Sr3Ge2As4 in C2/c by HSE06 hybrid DFT => calculated least direct gap 1.47 eV
NaB2F7 in C2, No. 5 by r2SCAN meta-GGA => calculated least direct gap 9.15 eV
InLuTl2Se4 in I-42m, No. 121 by HSE06 hybrid DFT => calculated least direct gap 1.35 eV
OsCrBa2O6 in P63mc, No. 186 by r2SCAN meta-GGA => calculated least direct gap 1.57 eV
ordered PdI0.5Br0.5Cl in P1, No. 1 by HSE06 hybrid DFT => calculated least direct gap 1.77 eV
T12-silicon by LAK => calculated least direct gap 2.18 eV; vs lab value: Si (phase not stated): smallest direct gap = 3.4 eV (4.2 K, at the Γ point)
CaNaAs in F-43m, No. 216 by HSE06 hybrid DFT => calculated least direct gap 2.43 eV
Li4Sr3Mn2N6 in C2/m by r2SCAN meta-GGA => calculated least direct gap 0.31 eV
CdLiKS2 in R3m, No. 160 by r2SCAN+rVV10 => calculated least direct gap 1.86 eV
PdCa3Br4 in P-3m1, No. 164 by HSE06 hybrid DFT => calculated least direct gap 1.16 eV
SnLu2Br8 in C2/m, No. 12 by HSE06 hybrid DFT => calculated least direct gap 3.48 eV
In(OH)2F·H2O in Pc, No. 7 by HSE06 hybrid DFT => calculated least direct gap 5.30 eV